[r2SCAN] ZrAl2Ge (space group I4/mmm): density = 5.23 g/cm³, energy above competing phases = 36 meV/atom, cohesive energy = 4.66 eV/atom, states at Fermi level = 0.40 per eV per atom
[r2SCAN+rVV10] Be₂SiC₂ (space group P-4m2, No. 115): density = 2.88 g/cm³, energy above competing phases = 241 meV/atom, cohesive energy = 5.67 eV/atom
[r2SCAN] Ir₁₆Ge₁₉B (space group P1, No. 1): density = 12.87 g/cm³, energy above competing phases = 29 meV/atom, cohesive energy = 5.71 eV/atom, states at Fermi level = 0.16 per eV per atom
[r2SCAN] CrCo₂ (space group P6₃/mmc, No. 194): density = 8.69 g/cm³, energy above competing phases = 317 meV/atom, cohesive energy = 3.97 eV/atom, states at Fermi level = 1.02 per eV per atom
[r2SCAN+rVV10] Y5SiTe4 (space group I4/m): density = 5.78 g/cm³, energy above competing phases = 17 meV/atom, cohesive energy = 5.16 eV/atom, states at Fermi level = 0.48 per eV per atom
[B3LYP] Sr13YCu27PdO28 (space group P1): density = 5.27 g/cm³, energy above competing phases = 28 meV/atom
[r2SCAN] Zn2Al (space group P-3m1): density = 5.85 g/cm³, energy above competing phases = 21 meV/atom, cohesive energy = 2.15 eV/atom, states at Fermi level = 0.24 per eV per atom
[r2SCAN] Pd₃Pt₂Be₄ (space group I4/mmm, No. 139): density = 11.80 g/cm³, energy above competing phases = 36 meV/atom, cohesive energy = 4.93 eV/atom, states at Fermi level = 0.25 per eV per atom
[r2SCAN+rVV10] ThOF₂ (space group P-3c1, No. 165): density = 9.23 g/cm³, energy above competing phases = -31 meV/atom, cohesive energy = 7.15 eV/atom; vs measured: ThOF2 (phase not stated): density = 9.1 g/cm³
[r2SCAN] ZrTiB4 (space group P6/mmm): density = 5.37 g/cm³, energy above competing phases = 19 meV/atom, cohesive energy = 6.93 eV/atom, states at Fermi level = 0.11 per eV per atom
[PBEsol] ε-In₂S₃: density = 4.93 g/cm³; vs measured: In2S3 (β, I41/amd): density = 4.613 g/cm³ (single crystal)
[r2SCANh] PbCd₁₆Ge₁₅N₃₂ (space group P1, No. 1): density = 6.96 g/cm³